Computed values

missing O atom with N added, near the boundary of amorphous HfO$_{2}$ on amorphous InGa$_{3}$Zn$_{2}$O$_{8}$, d$_{int}$ = 0.2 Å (in a-HfO$_{2}$, from interface #1) / HISS (remark: one site in one model; the passivant doesn't stay bonded at the defect; includes a wider rearrangement of the stack; the same calculation in HSE06 missed its lab check) / trap energy E$_{T}$ − E$_{V}$ for the +4/+3 transition, with respect to the a-InGa$_{3}$Zn$_{2}$O$_{8}$ valence band: 2.40 eV
an O vacancy with 2 N in place of 2 O beside it near the interface of amorphous Al2O3 on amorphous InGa3Zn2O8, 0.7 Å into the amorphous Al2O3 from interface 1 / HISS (remark: one site in one model; the glass itself may hold the carrier; includes a wider rearrangement of the stack; the same calculation in HSE06 missed its lab check) / trap energy E$_{T}$ − E$_{V}$ for the +2/0 transition, with respect to the a-InGa$_{3}$Zn$_{2}$O$_{8}$ valence band: 2.84 eV